Calculated properties

formula & space group & system & theory & result \\
\hline
monoclinic HfO2 & P21/c & La on Hf's site next to interstitial Cu, charge +1, spin 1/2, about C1 symmetry, nucleus: O with 1 Cu at 1.91 Å, 2 Hf at 2.14 to 2.15 Å and 1 La at 2.42 Å, 1.91 Å from the atom with the most spin & r2SCAN on HSE06 geometries & site spin magnetisation (Voronoi-cell integration) 0.105 electrons \\
3C-SiC & - & complex formed by a B-on-Si substitution and a B-on-C substitution (B_Si–B_C), 3C polytype, charge -1, spin 1/2, about C3v symmetry, nucleus: Si with 3 C at 1.89 to 1.92 Å and 1 B at 1.93 Å, 1.93 Å from the atom with the most spin, mean of 3 alike & HSE & site spin magnetisation (Voronoi-cell integration) 0.013 electrons; s-projected spin magnetization within the atom's PAW sphere -0.001 electrons; p contribution to the site's PAW-sphere spin magnetisation -0.001 electrons; d-orbital spin population in the atom's PAW sphere 0.006 electrons \\